SiO2 (amorphous, ordinary density, from bond switching), reaction Si-O + H2 → Si-H + H-O of one molecule with one Si-O bond, at one typical 1.6 Å bond of the attacked SiO4 unit, leaving O shared by 2 Si with a bond angle of 147°, molecule adjacent prior to reaction by r2SCAN+rVV10 (remark: the glass is a bond-switching model) -> distance from the attacked Si to the leaving O 1.60 Å, distance from the attacked Si to the molecule's attacking H 6.58 Å, distance from the molecule's attacking H to the transferred H 0.75 Å, distance from the leaving O to the transferred H 5.02 Å
Si28B6P4O75 model of BPSG with three B and two P for every 14 Si, reaction Si-O + HBr → Si-Br + H-O of one molecule with one Si-O bond, at one typical 1.61 Å bond of the attacked SiO4 unit, leaving O shared by 2 Si with a bond angle of 150°, product-state values by r2SCAN+rVV10 (remark: the glass is a bond-switching model) -> distance from the attacked Si to the leaving O 3.39 Å, distance from the attacked Si to the molecule's Br 2.19 Å, distance from the molecule's Br to the transferred H 2.70 Å, distance from the leaving O to the transferred H 0.96 Å
Si4O5N2 in the amorphous state, reaction Si-O + H2 → Si-H + H-O of one molecule with one Si-O bond, at one 1.65 Å bond picked for a low transition state and for a low product, with the attacked Si bonded to 2 O and 2 N, and the leaving O to 2 Si at an angle of 91° to the bond, in the product by r2SCAN+rVV10 (remark: a learned potential made the glass) -> distance from the attacked Si to the leaving O 2.37 Å, distance from the attacked Si to the molecule's attacking H 1.46 Å, distance from the molecule's attacking H to the transferred H 3.12 Å, distance from the leaving O to the transferred H 0.97 Å
a-SiOCN containing 11 at.% H (Si40O40N18C10H14 cell), reaction Si-O + HCl → Si-Cl + H-O of one molecule with one Si-O bond, reactant complex at a single typical site: bond length 1.62 Å, Si under attack with 3 O and 1 N neighbors, departing O with 2 Si neighbors and a bond angle of 120° by r2SCAN+rVV10 (remark: the glass is a bond-switching model) -> distance from the attacked Si to the leaving O 1.62 Å, distance from the attacked Si to the molecule's Cl 4.21 Å, distance from the molecule's Cl to the transferred H 1.30 Å, distance from the leaving O to the transferred H 2.92 Å
a-SiOₓ (x = 1.75, Si40O70 model), reaction Si-O + HBr → Si-Br + H-O of one molecule with one Si-O bond, reactant complex, one 1.64 Å Si–O bond chosen for a low-energy product, attacked Si bonded to 4 O, leaving O bonded to 2 Si at 128° to the reacting bond by r2SCAN+rVV10 (remark: the glass is a bond-switching model) -> distance from the attacked Si to the leaving O 1.63 Å, distance from the attacked Si to the molecule's Br 3.57 Å, distance from the molecule's Br to the transferred H 1.43 Å, distance from the leaving O to the transferred H 4.30 Å
organosilicate glass (SiCOH) with 25% of its bridges as Si-CH2-Si (Si32C16O48H32 model), reaction Si-O + H2S → Si-SH + H-O of one molecule with one Si-O bond, product structure for one 1.62 Å bond taken as typical, between an attacked Si with 3 O and 1 C nearest neighbours and a leaving O with 2 Si at 133° to the bond by r2SCAN+rVV10 (remark: the glass is a bond-switching model; the attacked bond doesn't fully break) -> distance from the attacked Si to the leaving O 1.89 Å, distance from the attacked Si to the molecule's S 2.30 Å, distance from the molecule's S to the transferred H 3.65 Å, distance from the leaving O to the transferred H 0.99 Å
amorphous TiSi2O6, reaction Si-O + H2O → Si-OH + H-O of one molecule with one Si-O bond, at one 1.61 Å bond picked as typical, with the attacked Si bonded to 4 O, and the leaving O to 1 Si and 1 Ti at an angle of 139° to the bond, in the product by r2SCAN+rVV10 (remark: a learned potential made the glass; other bonds change too; the attacked bond doesn't fully break) -> distance from the attacked Si to the leaving O 1.81 Å, distance from the attacked Si to the molecule's O 1.78 Å, distance from the molecule's O to the transferred H 3.15 Å, distance from the leaving O to the transferred H 0.98 Å
porous organosilicate glass (SiCOH) with two methyl groups to three Si (modelled as Si27C18O45H54), reaction Si-O + H2S → Si-SH + H-O of one molecule with one Si-O bond, at one 1.63 Å bond picked as typical, with the attacked Si bonded to 3 O and 1 C, and the leaving O to 2 Si at an angle of 143° to the bond, in the product by r2SCAN+rVV10 (remark: the glass is a bond-switching model) -> distance from the attacked Si to the leaving O 3.63 Å, distance from the attacked Si to the molecule's S 2.13 Å, distance from the molecule's S to the transferred H 2.99 Å, distance from the leaving O to the transferred H 0.97 Å